an O vacancy near the interface of amorphous La2O3 on amorphous HfO2, 2.2 Å into the amorphous HfO2 from interface 2, at a site bonded to 4 Hf / TASK (remark: one site in one model; a metastable level in HSE06; the same calculation in HSE06 missed its lab check) / E(+1/0) − EV, with EV of amorphous La₂O₃ 2.74 eV / E(0/-1) − EV, with EV of amorphous La₂O₃ 3.57 eV / E(-1/-2) − EV, with EV of amorphous La₂O₃ 3.63 eV
H_i point defect near the interface of a-La₂O₃ on a-SiO₂, at a depth of 3.1 Å in amorphous La₂O₃ from interface 1, bonded to 1 La + 1 O for q = +1 and to 3 La for q = -1 / TASK (remark: one site in one model; a metastable level in HSE06; the H stays a proton, with its electrons on the stack's own atoms; the same calculation in HSE06 missed its lab check) / E(+1/0) − EV, with EV of amorphous La₂O₃ 3.83 eV / E(0/-1) − EV, with EV of amorphous La₂O₃ 1.58 eV